Simulation summary

Crystal & Space group & Method & Remark & Result \\
\hline
Sr2NiPt2 & Immm & r2SCAN meta-GGA & metallic, and in good metals electrons carry most of the heat & B/G 2.32; longitudinal wave velocity 3.72 km/s; shear wave velocity 1.95 km/s; v$_{m}$ 2.18 km/s; Debye temperature 231 K; amorphous limit of the lattice thermal conductivity 0.54 W m-1 K-1 \\
SrAgAu2Ga2 & P-3m1 & r2SCAN meta-GGA & - & shear modulus μ 29.7 GPa; modulus of elasticity in tension 78.5 GPa; Poisson's ratio ν 0.32; ρ 9.54 g/cm3; bulk modulus of elasticity 69.3 GPa; universal anisotropy index A^U 0.59 \\
Ge1 Pt2 & P4/nmm & r2SCAN meta-GGA & - & Pt 5d PDOS at E$_{F}$ (states/eV/Pt atom) 0.13; Ge 4s PDOS at E$_{F}$ (states/eV/Ge atom) 0.047; Ge 4p PDOS at E$_{F}$ (states/eV/Ge atom) 0.096 \\
As1 Ge1 Ni6 & P4/mmm & r2SCAN meta-GGA & - & Ni 3d PDOS at E$_{F}$ (states/eV/Ni atom) 0.52; Ge 4s PDOS at E$_{F}$ (states/eV/Ge atom) 0.020; Ge 4p PDOS at E$_{F}$ (states/eV/Ge atom) 0.20; As 4s PDOS at E$_{F}$ (states/eV/As atom) 0.021; As 4p PDOS at E$_{F}$ (states/eV/As atom) 0.41 \\
Mn1 Zn16 Zr2 & R3m & r2SCAN meta-GGA & - & volume per atom 15 A^3/atom \\
Ag1 Ba1 F7 Zn1 & P2$_{1}$/c & r2SCAN meta-GGA & - & main component V$_{zz}$ of the EFG tensor at Zn -4.17 ×10²¹ V/m²; (V$_{xx}$ − V$_{yy}$)/V$_{zz}$ at the Zn site 0.19; Zn quadrupolar coupling constant C$_{Q}$ (absolute value) 12.3 MHz; highest-frequency Zn NQR line 3.66 MHz \\
Ir3 Ru3 W2 & Pm & r2SCAN meta-GGA & - & imaginary dielectric function ε$_{2}$ (interband only) at 0.5 eV 63; imaginary dielectric function ε$_{2}$ (interband only) at 0.75 eV 43; imaginary dielectric function ε$_{2}$ (interband only) at 1 eV 35; imaginary dielectric function ε$_{2}$ (interband only) at 1.25 eV 35; imaginary dielectric function ε$_{2}$ (interband only) at 1.5 eV 39; imaginary dielectric function ε$_{2}$ (interband only) at 2 eV 37 \\
Co5 Ge3 Mn1 & P6$_{3}$/mcm & r2SCAN meta-GGA & - & main component V$_{zz}$ of the EFG tensor at Mn -1.60 ×10²¹ V/m²; (V$_{xx}$ − V$_{yy}$)/V$_{zz}$ at the Mn site 0.00; Mn quadrupolar coupling constant C$_{Q}$ (absolute value) 12.8 MHz; highest-frequency Mn NQR line 3.83 MHz; main component V$_{zz}$ of the EFG tensor at Ge 8.05 ×10²¹ V/m²; (V$_{xx}$ − V$_{yy}$)/V$_{zz}$ at the Ge site 0.25 \\
Pd1 S4 Ti2 & Fd$\bar{3}$m & r2SCAN meta-GGA & - & E$_{form}$ -1.3 eV/atom \\
Ba3 O14 Pb1 V4 & P$\bar{1}$ & r2SCAN meta-GGA & - & density of states effective mass for electrons 9.5 m₀; N$_{c}$ at 300 K 7.4e+20 cm⁻³; energy separation between the two lowest conduction bands 0.02 eV; m$_{h}$* 16 m₀; m*$_{DOS}$,h 10 m₀; effective density of states for holes at T = 300 K 8.2e+20 cm⁻³ \\
Ga3 Ni2 Pt3 & P6$_{3}$/mcm & r2SCAN meta-GGA & - & average Bader charge of Ni -0.09 e; average Bader charge of Pt -0.58 e; average Bader charge of Ga 0.64 e \\
La4 O19 Pt6 & I23 & r2SCAN meta-GGA & - & main component V$_{zz}$ of the EFG tensor at La 6.03 ×10²¹ V/m²; (V$_{xx}$ − V$_{yy}$)/V$_{zz}$ at the La site 0.00; La quadrupolar coupling constant C$_{Q}$ (absolute value) 30.0 MHz; highest-frequency La NQR line 6.44 MHz \\
C$_{6}$H$_{5}$AsN$_{2}$S$_{2}$ & P$\bar{1}$ & r2SCAN+rVV10 & - & average Bader volume of C 11.4 Å³; average Bader volume of H 6.4 Å³; average Bader volume of As 22.3 Å³; average Bader volume of N 16.9 Å³; average Bader volume of S 21.4 Å³ \\
La2Rh4PdSn3 & P-4m2 & r2SCAN meta-GGA & - & real part of the dielectric constant at a wavelength of 633 nm -2.4; imaginary part of the dielectric function at 633 nm 18 \\
Nb1 O6 Sr2 Tm1 & Imm2 & r2SCAN meta-GGA & - & E$_{form}$ -3.4 eV/atom \\
Fe2 Ir1 Si1 & F$\bar{4}$3m & r2SCAN meta-GGA & - & bare plasma frequency ω$_{pl}$ 5.06 eV; root-mean-square Fermi velocity 5.45 ×10⁵ m/s; ρ$_{0λ}$ product 13.0 ×10⁻¹⁶ Ω m²; spin polarization of the current 86 % \\